DFT results

| Compound | Space group | System | Method | Remark | Energy of substitution [eV] |
|---|---|---|---|---|---|
| Cu2Sb-type MnAlGe | P4/nmm | Li substitutional on Ge (Li_Ge), 1/8 substitution | HSE | doubtful: it includes the strain energy of another functional's geometry | 1.02 |
| ScZn3InO6 | R3m | Al substituting for Zn (site 3 of 3), 1 in 9 | HSE | doubtful: it includes the strain energy of another functional's geometry | -2.42 |
| Sn5Ge5Si2 | P3m1 | C substitutional on Ge (C_Ge) (site 1 of 5), 1/15 substitution | r²SCAN+rVV10+SOC | - | 1.99 |
| Pb4SeTe3 | P-1 | Al substituting for Pb (next to 1 Se and 5 Te), 1 in 16 | r²SCAN | - | 1.02 |